Calculated properties

Within r²SCAN and r²SCAN+rVV10, olivine-type ZnLi2I4 is found to have a clamped-ion dielectric permittivity ε(∞) of 3.98, an ionic permittivity of 4.75, a refractive index of 2.00, a birefringence δ of 0.055, a normal-incidence reflectivity from ε∞ of 0.110 and an electronic polarisability of 25.8 Å³ per formula unit.
Cu2Ge3O8 (#12) was studied in r²SCAN, where its net magnetic moment μ equals 0.00 μB per atom.